Computed values

Crystal	Symmetry	System	Theory	Remark	ΔEf [eV atom⁻¹]
In3NPAs	Imm2	-	DFT (PBEsol)	-	0.0
ZrHfS4	P2/m	2D sheet, 1 layer thick	DFT-LDA	doubtful: it includes the strain energy of another functional's geometry	-1.6
ZnMg3CdO5	Cm	-	SevenNet-0 (machine-learned potential)	-	-2.1
Cr2MgSe4	Fd-3m	-	DFT (PBE)	-	-0.7
AlYN2	R-3m	-	DFT (PBEsol)	-	-1.4
Pt5S5Se3Te2	Cm	-	PBE+D3(BJ)	-	-0.4
In2SeS	P-3m1	2D sheet, 1 layer thick	PBE+D3(BJ)-ATM	-	-0.5
AlPd4RuI2	I4/mmm	-	DFT (PBE)	doubtful: it includes the strain energy of another functional's geometry	-0.3
Sn3TaSe8	C2/m	2D sheet, 1 layer thick	rev-vdW-DF2	-	-0.4
MoSeTe	P-3m1	-	rSCAN	doubtful: it includes the strain energy of another functional's geometry	-0.5
AlTiZr2Hf2N6	C2	-	DFT (PBEsol)	-	-1.8
GaAlBeO4	P21/m	-	DFT (PBEsol)	doubtful: it includes the strain energy of another functional's geometry	-2.6
ZrHf3O8	I-42m	-	revPBE	doubtful: it includes the strain energy of another functional's geometry	-3.3
In2Sb2TeSe5	-	sheet	DFT (PBE)	-	-0.3
SnSi2O6	C222	-	MACE-MPA-0 (machine-learned potential)	-	-2.5
MoReNi4	C2/m	-	PET-OMat-S (machine-learned potential)	-	-0.1